r2SCAN predicts that a neutral missing aluminum atom (v<sub>Al</sub>) (site 1 of 5) in Al<sub>5</sub>In<sub>3</sub>N<sub>6</sub>P<sub>2</sub> (P3m1) (64-atom cell, μ<sub>i</sub> = μ<sub>i</sub>(pure element)) has a formation energy of 5.55 eV.

HSE06 gives SnPb<sub>2</sub>S<sub>2</sub>Te(10-10) surface (P-3m1) (11.1 Å thick film) (remark: doubtful: the cell's symmetry or starting geometry may have kept it from a lower structure) a calculated smallest direct gap of 1.265 eV.

MACE-MPA-0 (machine-learned potential) gives AlCu<sub>4</sub>(100) surface (P2<sub>1</sub>/m) (8.4 Å thick film) a surface energy of 1.52 J/m2.

r2SCAN predicts that Fe substituting for Co (3-fold site) in Co5B2Si (Fmmm) (1 in 20) has a density of states within about 0.4 eV of the Fermi level of 0.529 states/eV per atom, a spin polarisation near the Fermi level of -28.64 %, a net spin moment of the cell of 22.27 μB and a largest spin moment on one atom of 1.992 μB.

HLE16 predicts that S substituting for O (2-fold site) in H8CdCuO4Cl4 (P-1) (1 in 8) has a net spin moment of the cell of 2.001 μB and a largest spin moment on one atom of 0.467 μB.

PET-OMat-S (machine-learned potential) predicts that PdTi<sub>5</sub> (P4/mmm) (remark: without LO-TO splitting) has a highest zone-center phonon frequency of 263 cm-1.

PBEsol predicts that substitutional sodium on the silicon site (Na<sub>Si</sub>) in dizirconium silicide (I4/mcm) (6.25% Na doping) has a density of states within about 0.4 eV of the Fermi level of 0.641 states/eV per atom.

HSE06+D3(BJ) predicts that a 2D sheet of VTi<sub>2</sub>HfSe<sub>8</sub> (P2/m) (2-layer stack) has a largest spin moment on one atom of 1.734 μB.

r2SCAN gives substitutional germanium on the arsenic site (Ge<sub>As</sub>) (site 1 of 2) in In<sub>4</sub>NAs<sub>3</sub> (Amm2) (1/12 substitution) a lattice constant a of 4.101 Å, a lattice constant b of 8.292 Å, a lattice constant c of 11.69 Å, a mean distance from the doped site to its 4 nearest neighbours of 2.609 Å and a change in volume per atom of 0.043 %.

r2SCAN predicts that nickel carbide(11-20) surface (P6<sub>3</sub>22) (9.0 Å thick film) has a density of states within about 0.2 eV of the Fermi level of 0.673 states/eV per atom.

PBEsol+D3 gives K2TeBr4 (I4/mmm) a volume of 34.4 Å³/atom.

PBEsol gives substitutional phosphorus on the nitrogen site (P<sub>N</sub>) in Ni<sub>2</sub>W<sub>3</sub>N (P4<sub>1</sub>32) (1/4 substitution) a substitution energy of 3.61 eV.

HSE06 gives the (10-10) surface of Ru5Ir (P-62m) (8.1 Å film) a density of states within about 0.2 eV of the Fermi level of 0.952 states/eV per atom.

PBEsol predicts that Ni<sub>2</sub>Co<sub>2</sub>GeSi<sub>3</sub> (Fmm2) (remark: without LO-TO splitting) has a highest zone-center phonon frequency of 400 cm-1.

PBEsol+DMFT predicts that Al<sub>3</sub>CuCo<sub>2</sub>(110) surface (P4/mmm) (6.0 Å thick film) has a largest lasting moment of a d shell in the paramagnet of 0.434 μB, a largest instantaneous moment of a d shell of 1.408 μB and a mass enhancement of the quasiparticles of 1.629.

r2SCAN predicts that Sb<sub>4</sub>SiSe<sub>4</sub>S<sub>4</sub> (Imm2) has a median energy of the optical transitions of 3.573 eV and an energy of mixing from Sb4SiSe8 and Sb4SiS8 in the F-43m structure of 3.579 meV/atom.

PBEsol+DMFT gives Fe<sub>3</sub>Te<sub>8</sub> (R-3) a largest lasting moment of a d shell in the paramagnet of 1.062 μB and a largest instantaneous moment of a d shell of 1.915 μB.

PBEsol+DMFT gives Co<sub>2</sub>IrRu<sub>2</sub> (R3m) a largest lasting moment of a d shell in the paramagnet of 0.510 μB and a largest instantaneous moment of a d shell of 1.577 μB.

HSE06 gives a film, in (110) orientation, of Fr<sub>2</sub>Se (≈15 Å thick, Fr → K substitution at the outermost Fr sites) an ionization energy of 4.10 eV.

PBEsol+DMFT gives substitutional copper on the iron site (Cu<sub>Fe</sub>) (site 3 of 3) in Fe<sub>5</sub>Mn<sub>3</sub> (R-3m) (20% Cu doping) a largest lasting moment of a d shell in the paramagnet of 1.083 μB and a largest instantaneous moment of a d shell of 2.109 μB.

vdW-DF2 gives a 2D sheet of NbZr<sub>2</sub>Te<sub>6</sub> (C2/m) (1 ML) a density of states within about 0.2 eV of the Fermi level of 0.642 states/eV per atom.

HSE06 gives Hf<sub>2</sub>CN(110) surface (P4/nmm) (9.1 Å thick film) a density of states within about 0.2 eV of the Fermi level of 0.117 states/eV per atom.

HSEsol predicts that a neutral Sr vacancy (site 3 of 3) in Sr6Sn2O (P21/c) (36-atom cell) has a largest spin moment on one atom of 0.035 μB.

PBEsol predicts that the (11-20) surface of Rb4SSe (R-3m) (5.5 Å film) has a calculated band gap of 1.69 eV.